[HSE06 + Boltzmann transport with a constant mean free path] Cr3Si-type RhNb3, crystal structure from r2SCAN (remark: the same calculation in r2SCAN missed its lab check): Hall carrier concentration nH at 295 K (from the magnitude of the mean RH) = 4.93 ×10²² cm⁻³, μH/λ at 295 K (mean free path λ in nm) = 0.812 cm² V⁻¹ s⁻¹
[r²SCAN with spin–orbit coupling + Boltzmann transport with a constant mean free path] pyrite-type NiAs2 [No. 205], crystal structure from r2SCAN (remark: the same calculation in r2SCAN missed its lab check): Hall carrier concentration nH at 295 K (from the magnitude of the mean RH) = 0.361 ×10²² cm⁻³, μH/λ at 295 K (mean free path λ in nm) = 4.71 cm² V⁻¹ s⁻¹
[r²SCAN with spin–orbit coupling + Boltzmann transport with a constant mean free path] rhombohedral Pb3Ba [No. 166], crystal structure from r2SCAN (remark: the same calculation in r2SCAN missed its lab check; so anisotropic that a polycrystal's value can lie far from the mean): Hall carrier concentration nH at 295 K (from the magnitude of the mean RH) = 1.32 ×10²² cm⁻³, μH/λ at 295 K (mean free path λ in nm) = 1.46 cm² V⁻¹ s⁻¹
[PBEsol + Boltzmann transport with a constant mean free path] L1₂-ordered AgPt3, crystal structure from r2SCAN (remark: the same calculation in r2SCAN missed its lab check): Hall carrier concentration nH at 295 K (from the magnitude of the mean RH) = 9.31 ×10²² cm⁻³, μH/λ at 295 K (mean free path λ in nm) = 0.979 cm² V⁻¹ s⁻¹